Within PET-OMAD-S (machine-learned potential), rock-salt TaC (Fm-3m) is found to have a Voigt–Reuss–Hill shear modulus of 156.3 GPa, a modulus of elasticity (Hill average) of 400.9 GPa, a C11 of 663.2 GPa, a C12 of 129.3 GPa, a C44 of 107.5 GPa and a Voigt-Reuss-Hill Poisson ratio ν_VRH of 0.282. In the lab, it shows a shear modulus of 220 GPa (B1, 300 K), a Young's modulus of 560 GPa, a C11 of 595 GPa (B1, single crystal, ultrasonics), a C12 of 150 GPa (B1, single crystal, neutron data), a C44 of 153 GPa (B1, single crystal, ultrasonics) and a Poisson's ratio of 0.24 (298 K).